First-principles data

Crystal & Space group & System & Theory & Remark & Result \\
\hline
CrCTe & Pmn2$_1$ & ε$_{biax}$ = +2% in the (010) plane & DFT-PBE & - & electronic density of states near the Fermi level (within about 0.2 eV) 0.316 states/eV per atom; spin polarisation of the electronic states near the Fermi level 72.45 %; maximum local spin moment 2.353 μ_B; energy difference ΔE with respect to the unstrained lattice 8.991 meV atom⁻¹; ⟨σ$_∥$⟩ (tension positive) 4.715 GPa \\
SrCu$_4$As$_2$ & R$\bar{3}$m & -3% biaxial strain parallel to (0001), zero out-of-plane strain & DFT-r2SCAN & - & electronic density of states near the Fermi level (within about 0.2 eV) 0.248 states/eV per atom; ⟨σ$_∥$⟩ (tension positive) -8.450 GPa \\
Sc$_2$V$_2$GeSi & P4mm & - & DFT-r2SCAN & - & electronic density of states near the Fermi level (within about 0.2 eV) 0.565 states/eV per atom; spin polarisation of the electronic states near the Fermi level 27.46 %; maximum local spin moment 0.220 μ_B \\
BiTaS2Se2 & P3m1 & at 4.5 GPa & PBE+D3(BJ) & - & electronic density of states near the Fermi level (within about 0.2 eV) 0.669 states/eV per atom \\
IrCoNiSi$_6$ & Imm2 & - & DFT (LDA) & - & electronic density of states near the Fermi level (within about 0.2 eV) 0.257 states/eV per atom \\
ZrW$_2$N$_3$ & P$\bar{3}$m1 & - & DFT-PBE & - & electronic density of states near the Fermi level (within about 0.2 eV) 0.438 states/eV per atom \\
Ru2AsS & Pmm2 & - & DFT-r2SCAN & - & electronic density of states near the Fermi level (within about 0.2 eV) 0.486 states/eV per atom; ⟨v$_F$⟩ 3.696 10⁵ m/s \\
PtNi$_5$Si$_3$ & Amm2 & - & DFT-PBE & - & electronic density of states near the Fermi level (within about 0.2 eV) 0.272 states/eV per atom \\
Zr2VCN2 & P-3m1 & on the lattice of Ti2VCN2 & DFT (LDA) & doubtful & electronic density of states near the Fermi level (within about 0.2 eV) 0.334 states/eV per atom \\
InVP2I2 & P-6m2 & - & SCAN & - & electronic density of states near the Fermi level (within about 0.2 eV) 0.393 states/eV per atom \\
1T-PtSe2 & P-3m1 & +2.4% biaxial strain in the (0001) plane & DFT-r2SCAN & - & electronic density of states near the Fermi level (within about 0.2 eV) 0.207 states/eV per atom \\
ordered Zr$_{0.5}$Ti$_{0.5}$Ir$_2$ & F$\bar{4}$3m & under 15 GPa pressure & DFT-PBEsol & - & electronic density of states near the Fermi level (within about 0.2 eV) 1.019 states/eV per atom \\